Computed values

Cu on Ti's site in amorphous Ti38B25N37, mean over sites by r2SCAN meta-GGA (remark: not checked against measurements; a learned potential made the glass) => site-substitution energy against elemental bulk Cu and Ti 3.05 eV
substitutional Mo on the Ta site in amorphous Cu₅₀Ta₅₀, site average by PBEsol on r2SCAN geometries (remark: not checked against measurements; a learned potential made the glass; only 2 sites gave a value) => site-substitution energy against elemental bulk Mo and Ta 0.07 eV
Si-doped stepped Rh(211) (one dopant atom on the Rh site 4.5 Å below the surface) by r2SCAN+rVV10 on rescaled rev-vdW-DF2 geometries (remark: the same calculation in rev-vdW-DF2 missed its lab check on pure metals; the slab may have a lower magnetic state) => ΔE_sub (Si from Si(s), Rh to Rh(s)) -1.22 eV
single Si_Al defect 5.4 Å beneath the Al-terminated Al₃Ti(110) surface by r2SCAN+rVV10 on rescaled rev-vdW-DF2 geometries (remark: the same calculation in rev-vdW-DF2 missed its lab check on pure metals) => ΔE_sub (Si from Si(s), Al to Al(s)) -0.14 eV
Mg substituting for one Ni atom at a depth of 0.5 Å in Ni/Si-terminated NiSi(111), b < a < c setting by BEEF-vdW on rescaled rev-vdW-DF2 geometries (remark: the same calculation in rev-vdW-DF2 missed its lab check on pure metals; a host atom moved far off its site) => E_f(Mg_Ni) vs. solid Mg and FM bulk Ni 0.32 eV, solute segregation energy (zero at the corresponding site 4.0 Å deep, negative where this site is more stable) -2.09 eV
Al₃Sc(111) slab with one Zn atom substituted at the Sc site 0.2 Å below its Al/Sc-terminated surface by rev-vdW-DF2 (remark: this method missed its lab check on pure metals) => ΔE_sub (Zn from Zn(s), Sc to Sc(s)) 1.80 eV, solute segregation energy (zero at the corresponding site 4.9 Å deep, negative where this site is more stable) -0.99 eV
single Mo_Si defect 1.4 Å beneath the Si-terminated NiSi₂(111) surface by RPBE on rescaled rev-vdW-DF2 geometries (remark: the same calculation in rev-vdW-DF2 missed its lab check on pure metals) => ΔE_sub (Mo from Mo(s), Si to Si(s)) 1.22 eV, solute segregation energy (zero at the corresponding site 4.6 Å deep, negative where this site is more stable) 0.55 eV
one Cl atom filling a monovacancy 5.4 Å beneath the Cu(100) surface by r2SCAN+rVV10 on rescaled rev-vdW-DF2 geometries (remark: the same calculation in rev-vdW-DF2 missed its lab check on pure metals) => substitution energy of Cl for Cu (Cl referenced to gas-phase HCl minus ½ H₂, Cu to solid Cu) 2.38 eV
W-substituted IrAl(110) (one Al replaced in the terminating Al/Ir plane) by BEEF-vdW on rescaled rev-vdW-DF2 geometries (remark: the same calculation in rev-vdW-DF2 missed its lab check on pure metals) => ΔE_sub (W from W(s), Al to Al(s)) 2.44 eV, solute segregation energy (zero at the corresponding site 4.4 Å deep, negative where this site is more stable) -0.85 eV
one W atom filling a monovacancy 4.6 Å beneath the Pt(111) surface by BEEF-vdW on rescaled rev-vdW-DF2 geometries (remark: the same calculation in rev-vdW-DF2 missed its lab check on pure metals; run without spin, though it may be magnetic) => ΔE_sub (W from W(s), Pt to Pt(s)) -1.76 eV
In in place of one Rh atom 3.3 Å below the Si-terminated MnP-type RhSi(011) surface, axes b < a < c by RPBE on rescaled rev-vdW-DF2 geometries (remark: the same calculation in rev-vdW-DF2 missed its lab check on pure metals; a whole plane shifted sideways, so it may depend on the slab's size) => substitutional incorporation energy (In source: gaseous InH₃ minus 3/2 H₂, Rh sink: crystalline Rh) 1.03 eV
one O atom filling a monovacancy 4.5 Å beneath the Ti(0001) surface, oxygen relaxes away from the ideal site by BEEF-vdW on rescaled rev-vdW-DF2 geometries (remark: the same calculation in rev-vdW-DF2 missed its lab check on pure metals; magnetic, but relaxed without spin) => ΔE for host + H₂O(g) → host with O replacing one Ti + H₂(g) + Ti(s) -1.04 eV